Calculated properties

TiVCN (P4mm, tetragonal)
functional: DFT (r2SCAN)
volume: 9.3 Å³ per atom

Rh5Al (P4/mmm)
functional: PET-OMAD-S (machine-learned potential)
volume: 13.4 Å³ per atom

Ag2GeSe2Te (Imm2)
functional: PET-OMAD-S (machine-learned potential)
volume: 26.8 Å³ per atom

Y₂ScIn₃Se₆ (C2/m, monoclinic)
functional: MACE-MPA-0 (machine-learned potential)
volume: 28.1 Å³ per atom